Within DFT (r2SCAN), Y4IrCu3 (Pmm2) is found to have a net spin moment of 0.00 μB per atom. rhombohedral K$_2$Sn$_2$O$_3$ (No. 166) was studied in DFT (r2SCAN), where its net spin moment equals 0.00 μB per atom. Ba$_{17}$GaCr$_{12}$S$_{36}$ (No. 1) was studied in hybrid DFT (HSE06) (remark: the magnetic order is undecided), where its net spin moment equals 0.08 μB per atom. Ba$_2$LaInSe$_5$ (No. 36) was studied in r2SCAN+rVV10, where its net spin moment equals 0.00 μB per atom. Mg28Cd2ZnGeO32 (I4/mmm) was studied in r2SCANh, where its net spin moment equals 0.00 μB per atom. hexagonal delafossite copper scandium oxide was studied in DFT (PBEsol), where its net spin moment equals 0.00 μB per atom. Within optB86b-vdW, SnGeSe2 (Pmc21) is found to have a net spin moment of 0.00 μB per atom. Within r2SCAN+rVV10, Cs2MnS2 (Ibam) is found to have a net spin moment of 0.00 μB per atom. Rh3Si4 (Pnma) was studied in DFT (r2SCAN), where its net spin moment equals 0.00 μB per atom. NaAl(CO$_3$)F$_2$ (No. 74) was studied in DFT (r2SCAN), where its net spin moment equals 0.00 μB per atom. MgHf$_2$Pt$_2$ (No. 127) was studied in DFT (r2SCAN), where its net spin moment equals 0.00 μB per atom. Sc$_2$Co$_5$GaB$_2$ (No. 127) was studied in DFT (PBEsol), where its net spin moment equals 0.00 μB per atom. chalcopyrite InAlAs$_2$ (No. 122) was studied in DFT (r2SCAN), where its net spin moment equals 0.00 μB per atom. (NH4)2TiCl6 (Fm-3m) was studied in r2SCAN+rVV10, where its net spin moment equals 0.00 μB per atom. Cu8HfSn3S12 (P1) was studied in B3LYP, where its net spin moment equals 0.00 μB per atom. Within DFT (r2SCAN), Pt$_5$Cu$_2$Sn (No. 55) is found to have a net spin moment of 0.00 μB per atom. Ti3AuN (Pm-3m) was studied in DFT (r2SCAN), where its net spin moment equals 0.23 μB per atom. Within DFT (r2SCAN), Pd3S4 (Fd-3m) is found to have a net spin moment of 0.00 μB per atom. Within DFT (r2SCAN), spinel zinc gallate (No. 227) is found to have a net spin moment of 0.00 μB per atom. Ba$_2$Ca$_2$(PO$_4$)$_2$(SeO$_3$) (No. 14) was studied in DFT (r2SCAN), where its net spin moment equals 0.00 μB per atom. Zr$_3$Ga$_2$ (No. 127) was studied in DFT (r2SCAN), where its net spin moment equals 0.00 μB per atom. Within r2SCANh, stannite copper zinc germanium sulfide is found to have a net spin moment of 0.00 μB per atom. Within DFT (PBEsol), Sc$_2$WC$_2$ (No. 15) is found to have a net spin moment of 0.00 μB per atom. Within r2SCAN+rVV10, GdCuZn2 (Cmcm) is found to have a net spin moment of 1.88 μB per atom.